DFT results

Compound & System & Method & Remark & Result \\
\hline
Si(001)-(2×1) with all other surface sites capped by H & reaction H2O(g) → OH* + H* (dissociative adsorption) at neighbouring atoms of two dimers in one row (bare Si and bare Si), cell cross-section 2.36 nm² parallel to the surface & ωB97M-V//r2SCAN+rVV10 & not checked against measurements & adsorption energy before reaction (negative if bound) -0.97 eV; overall reaction energy, from the separated reactants to the product -3.23 eV \\
amorphous SiO2 with 4.1 F per nm² & etch step (*O)SiF3 + CF4(g) → *OCF3 + SiF4(g) (CF4 breaking the last Si-O back bond; once the site has reacted with 1 HF), at the Si that starts bonded to F at 1.56, F at 1.57, F at 1.57 and O at 1.61 Å, whose 1.61 Å bond breaks, 1.45 nm² cell & r2SCAN+rVV10 & not checked against measurements; one patch of a glass that a learned potential made; one site of one small amorphous model; the surface is metastable, as it has a lower form & reactant adsorption energy (negative if bound) -0.21 eV; overall reaction energy (isolated reactants to isolated products) -0.02 eV; ΔE (separated reactants → adsorbed products) -0.40 eV; energy required to desorb the volatile reaction product 0.38 eV \\
clean Si(001)-2×1 & reaction NH3(g) → NH2* + H* (dissociative adsorption; NH2 goes to the Si atom and H to the Ge atom) at the two atoms of one dimer (bare Si and bare Ge), 2.36 nm² cell & RPBE//r2SCAN+rVV10 & not checked against measurements & adsorption energy before reaction (negative if bound) -1.11 eV; overall reaction energy, from the separated reactants to the product -1.23 eV \\
hydroxylated α-Al2O3(0001), with 15.3 bridging OH per nm² & reaction O-H* + SiHCl3 → O-SiHCl2* + HCl (first ligand exchange), 1.37 nm² cell & HSE06-D3(BJ)//r2SCAN+rVV10 & not checked against measurements & adsorption energy before reaction (negative if bound) -0.57 eV; reaction energy ΔE, separated reactants → separated products -0.40 eV; overall reaction energy at the best site found, separated reactants to separated products -0.66 eV \\
Pt(111), with a quarter layer of O in fcc hollows (2×2) & etch step *Pt + *OH + HF(g) → *Pt-F + H2O(g) (HF turning OH into H2O; once the site has reacted with 1 HF), simulation cell with a 1.07 nm² cross-section parallel to the surface & RPBE//r2SCAN+rVV10 & not checked against measurements; its electronic state is in doubt & adsorption energy before reaction (negative if bound) -0.04 eV; overall reaction energy, separated reactants to separated products 0.19 eV; lowest reaction energy found among the sites, separated reactants to separated products 0.12 eV; ΔE_rxn (separated reactants → adsorbed products, before desorption) -0.49 eV; reaction energy of the product desorption step 0.69 eV \\
GaN(10-10) with NH2 on every surface Ga and H on every surface N, one per atom & reaction N-GaMe2* + H → N-GaMe(CH2)* + H2 (hydrogen abstraction by a radical; following N-H* + GaMe3 → N-GaMe2* + CH4; the grafted Ga is bonded to one N and one NH2 of the surface), cell cross-section 0.99 nm² parallel to the surface & RPBE//r2SCAN+rVV10 & not checked against measurements & adsorption energy before reaction (negative if bound) 0.11 eV; reaction energy ΔE, separated reactants → separated products -0.24 eV; overall reaction energy at the best site found, separated reactants to separated products -0.28 eV; ΔE_rxn from the separated reactants to the adsorbed products, prior to desorption -0.22 eV; E_des (product) -0.02 eV \\
otherwise H-terminated 4H-SiC(0001) with bilayer steps & reaction SiH2Cl2(g) → SiH2Cl* + Cl* (dissociative adsorption; SiH2Cl goes to the C atom and Cl to the Si atom) at an atom of a step's edge and a top atom bonded to it (bare C and bare Si), cell cross-section 2.62 nm² parallel to the surface & r2SCAN+rVV10 & not checked against measurements & adsorption energy before reaction (negative if bound) -0.47 eV; overall reaction energy, from the separated reactants to the product -2.78 eV \\
clean Ge(001)-2×1 & reaction Ge2H6(g) → Ge2H5* + H* (dissociative adsorption) at neighbouring atoms of two dimers in one row (bare Ge and bare Ge), 2.56 nm² cell & HSE06-D3(BJ)//r2SCAN+rVV10 & not checked against measurements & adsorption energy before reaction (negative if bound) -0.79 eV; overall reaction energy, from the separated reactants to the product -1.80 eV \\
bare Ru(0001) & reaction Hf(NMe2)4 → Hf(NMe2)3* + NMe2* (dissociative adsorption), 1.01 nm² cell & RPBE//r2SCAN+rVV10 & not checked against measurements & adsorption energy before reaction (negative if bound) 0.36 eV; overall reaction energy, from the separated reactants to the product 0.92 eV; E_rxn at the most stable site found (product vs. separated reactants) 0.27 eV \\
bare hexagonal La2O3(0001) & reaction SiMe3(NMe2) → SiMe3* + NMe2* (dissociative adsorption), cell cross-section 1.20 nm² parallel to the surface & rev-vdW-DF2//r2SCAN+rVV10 & not checked against measurements & adsorption energy before reaction (negative if bound) -0.78 eV; overall reaction energy, from the separated reactants to the product -0.86 eV; E_rxn at the most stable site found (product vs. separated reactants) -0.88 eV \\